Compound & Space group & Method & Mean Fermi velocity [10⁵ m/s] \\
\hline
ordered Si$_{0.5}$Ge$_{0.5}$ & No. 194 & LDA (VWN) & 11.69 \\